First-principles data

At the r2SCAN level, VP4 (vanadium tetraphosphide) (space group C2/m, No. 12) shows a nearest-neighbour P–P distance of 2.20 Å and a closest V–P contact distance of 2.39 Å.
According to r2SCAN+rVV10 shifted to the HSE06 gap, K3Sc3HfSe8 (space group R-3m, No. 166) has a refractive index in the long-wavelength limit of 2.47, a high-frequency dielectric constant of 6.08, an optical constant n at 589 nm of 2.75, a long-wavelength birefringence of 0.251, a Δn at 589 nm of 0.442 and a photon energy hν at the 1 per micron onset of direct absorption of 2.73 eV.
According to r2SCAN, Sr2Mg3AgSn4 (space group P-4m2) has a formation energy from the elements of -0.43 eV atom⁻¹.
According to HSE06, Pb3Zr2TiO9 (space group Cm, No. 8) has a calculated Eg^dir of 3.93 eV, a calculated band gap in the presence of spin-orbit coupling of 3.70 eV and a calculated spin-orbit-corrected direct band-gap energy of 3.70 eV.
According to r2SCAN, Tb2Fe3Si5 (space group P4/mnc, No. 128) has a D(EF) of 0.27 per eV per atom.
According to r2SCAN, ScMgIn6 (space group P4/mmm, No. 123) has an optical absorption per unit volume of a small spherical particle in water between 400 and 700 nm of 9.4 μm²/μm³ and an optical absorption per unit volume of a small spherical particle in water between 700 and 1350 nm of 2.1 μm²/μm³.
According to r2SCAN, Sr2PdGa7 (space group P-4m2) has a compression modulus of 63 GPa.
At the r2SCAN level, ordered Zr0.5Ti0.5Si2 (space group Amm2, No. 38) shows an optical reflectivity R at 450 nm of 51 %, an optical reflectivity R at 550 nm of 52 %, an optical reflectivity R at 633 nm of 52 % and an optical reflectivity R at 650 nm of 52 %.
At the r2SCAN level, Ti2Cr (space group Cmcm, No. 63) shows an average Ti Bader charge of 0.52 e and an average Cr Bader charge of -1.04 e.
At the r2SCAN level, MnCuAu5 (space group P4/mmm) shows an average volume of manganese atoms by Bader partitioning of 11.0 Å3, an average volume of copper atoms by Bader partitioning of 10.7 Å3 and an average volume of gold atoms by Bader partitioning of 19.6 Å3.
According to r2SCAN, Ca2Rh2Zn3 (space group C2/m, No. 12) has an occupation n_4d per Rh atom of 9.0, a barycentre of the filled part of the Rh 4d band referenced to the Fermi energy of -2.10 eV, an occupation n_3d per Zn atom of 10 and a barycentre of the filled part of the Zn 3d band referenced to the Fermi energy of -7.25 eV.
At the r2SCAN shifted to the HSE06 gap level, Ca3AlAs3 (space group Pnma) shows a calculated offset of the absorption onset above the band gap of 0.53 eV, a photon energy hν at the 10 per micron onset of direct absorption of 2.68 eV, an α at 589 nm (direct transitions only) of 1.8 per μm and a maximum theoretical PV efficiency for a 0.5-micrometer-thick absorber (direct absorption only) of 18.2 %.
At the r2SCAN level, Y3Ga4Ge2 (space group C2/m, No. 12) shows an EFG Vzz (Ge) of -2.17 ×10²¹ V/m², a quadrupole asymmetry parameter for germanium of 0.26, a Ge NQCC (absolute value) of 10.3 MHz and a Ge NQR frequency ν_NQR (highest line) of 1.70 MHz.
According to r2SCAN, Cr5Se6 (space group P-31c, No. 163) has a saturation magnetization of 0.96 T and a spin polarization at the Fermi level of 100 %.
According to r2SCAN, Rb4MgF6 (space group R-3c, No. 167) has a calculated Eg^dir of 6.46 eV.
At the r2SCAN level, Zr3PdAl3Si2 (space group P-62m, No. 189) shows an unscreened Drude plasma energy of 2.93 eV, a minimum unscreened plasma energy over polarizations of 2.57 eV, a lowest-energy plasmon of 17.26 eV, an opaque-surface solar absorptance α_sol of 46 %, a visible light transmission (VLT) through a 10 nm film of 23 % and a hyperbolic bandwidth of 0.00 eV.
According to r2SCAN, TaPd4Pt4 (space group I4/mmm, No. 139) has an imaginary part of the interband dielectric function at 0.5 eV of 82, an imaginary part of the interband dielectric function at 0.75 eV of 52, an imaginary part of the interband dielectric function at 1 eV of 38, an imaginary part of the interband dielectric function at 1.25 eV of 37, an imaginary part of the interband dielectric function at 1.5 eV of 37 and an imaginary part of the interband dielectric function at 2 eV of 27.
According to r2SCAN + spin-orbit coupling, Ruddlesden-Popper Sr2ZrO4 has a r2SCAN band gap with spin-orbit coupling of 3.77 eV.
At the r2SCAN level, CaFeAl3 (space group Pm-3m, No. 221) shows an imaginary part of the interband dielectric function at 3 eV of 19 and an imaginary part of the interband dielectric function at 5 eV of 9.2.
According to r2SCAN+rVV10, C22H32S4 (space group P-1, No. 2) has a VB1–VB2 splitting of 1.50 eV.
According to r2SCAN, La3Ga4Al4 (space group Immm, No. 71) has an optical reflectivity R at 450 nm of 54 %, an optical reflectivity R at 550 nm of 55 %, an optical reflectivity R at 633 nm of 56 % and an optical reflectivity R at 650 nm of 56 %.
According to r2SCAN+rVV10, GaTeF (space group Pm) has a m*h,b of 0.24 m_0, a valence-band hole effective mass at an angle of 4° to the reciprocal axis c* of 1.0 m_0 and an effective hole mass along a direction 4° from the a axis of 1.8 m_0.
At the r2SCAN level, CoPt3 (space group P-6m2) shows an average volume of cobalt atoms by Bader partitioning of 10.3 Å3 and an average volume of platinum atoms by Bader partitioning of 15.9 Å3.
According to r2SCAN, La3Cu2Zn2P4 (space group P-3m1, No. 164) has a Zn NQCC (absolute value) of 3.51 MHz and a Zn NQR frequency ν_NQR (highest line) of 1.05 MHz.
At the HSE06 level, KCuScF6 (space group C2, No. 5) shows a size of the largest magnetic moment inside any copper atomic sphere of 0.83 μB.
At the r2SCAN+U+rVV10 level, Li2Fe2Br7 (space group Pc, No. 7) shows an average Li Bader charge of 0.91 e, an average Fe Bader charge of 1.32 e and an average Br Bader charge of -0.64 e.
According to r2SCAN, Sn2AsS (space group R-3m, No. 166) has an ωp of 5.67 eV, a Fermi velocity vF (rms) of 7.64 ×10⁵ m/s, a bulk resistivity × electron mean free path of 12.9 ×10⁻¹⁶ Ω m², a minimum plasma frequency of 5.63 eV, a largest principal plasma frequency of 5.68 eV and a resistivity scaling figure of merit ρλ for the best axis of 12.8 ×10⁻¹⁶ Ω m².
According to r2SCAN+U, Cs2Ni3F8 (space group C2/m, No. 12) has a convex hull distance ΔE_hull of 50 meV/atom and a mass density of 4.43 g/cc.
At the r2SCAN level, Zn8GaAl2 (space group C2/m, No. 12) shows a calculated Eg of 0.00 eV.
At the r2SCAN level, Zn(HSO4)2 (zinc hydrogen sulfate) (space group P21/c, No. 14) shows an average Zn Bader charge of 1.52 e, an average H Bader charge of 0.67 e, an average S Bader charge of 4.09 e and an average O Bader charge of -1.38 e.
According to r2SCAN+rVV10, C8H16N2O6 (space group P21/c, No. 14) has a conduction-band effective mass of 30.00 m_0.
According to r2SCAN+rVV10, C8H6Br2O (space group P212121, No. 19) has an occupation n_2p per C atom of 2.7, an occupied C 2p band center relative to the valence band maximum of -4.41 eV, an occupation n_1s per H atom of 0.7, an occupied H 1s band center relative to the valence band maximum of -5.29 eV, an occupation n_2p per O atom of 4.6 and an occupied O 2p band center relative to the valence band maximum of -3.00 eV.